Simulation summary

## CdTeMoO6, nanosheet, ΔL/L0 = +3% along the in-plane direction orthogonal to a shortest lattice vector, other dimensions clamped
GGA-PBEsol results
strain energy Es: 3.104 meV/atom
uniaxial stress (tension positive): 2.560 N/m

## AlB4As5 (R3m)
PET-MAD-S 1.6 (machine-learned potential) results
modulus of rigidity (Hill average): 87.92 GPa
VRH Young's modulus: 207.8 GPa
elastic modulus C11: 223.9 GPa
elastic modulus C12: 38.15 GPa
elastic modulus C13: 45.15 GPa
elastic modulus C33: 281.7 GPa

## SrMn3Fe4O12 (Immm)
PBE+U results
formation enthalpy: -1.94 eV per atom

## monoclinic strontium molybdenum silicide (Sr5Mo5Si6) (Cm)
AM05 results
calculated energy band gap: 0.00 eV

## Hf2Pt2Se3S5, nanosheet, biaxial in-plane strain ε = +1.5%
AM05 results
VBM depth below vacuum: 5.75 eV

## monoclinic CoAgCu2 intermetallic (C2/m), (001) plane strained biaxially by +2%
GGA-PBE results
total magnetic moment per atom: 0.40 μB per atom

## CuCo2InO4 (C2/m), +2% biaxial strain in the (001) plane, other dimensions held
PET-OMat-S (machine-learned potential) results
strain energy Es: 9.888 meV/atom
average in-plane stress (σxx + σyy)/2 (tensile > 0): 6.904 GPa

## rhombohedral BaHfPCl (R3m)
PET-OMat-S (machine-learned potential) results
formation enthalpy: -1.21 eV per atom

## orthorhombic Ti2Pt2GeSi (Pmn21), uniaxial strain ∥ [010]: +1%
LDA results
remark: doubtful: the average over energy may be far from the value at the Fermi level itself, and can even change the other way
density of states within about 0.4 eV of the Fermi energy: 0.462 states/eV per atom

## HfTiN2 (Pmmn)
LDA results
N(EF): 0.299 states/eV per atom

## TiV2NbO8 (Cmmm)
CHGNet 0.3.0 (machine-learned potential) results
lowest optical phonon frequency at Γ (imaginary shown as negative): -620.5 cm^-1

## rhombohedral indium gallium aluminum oxide (InGa2AlO6) (R3)
GGA-PBE results
a: 5.143 angstrom
unit cell dimension c: 13.65 angstrom
crystal density: 6.009 g cm⁻³
average nearest-neighbor distance: 1.953 angstrom
shortest Ga–X distance (X in the first shell): 1.949 angstrom
maximum distance from Ga to its first-shell neighbors: 2.129 angstrom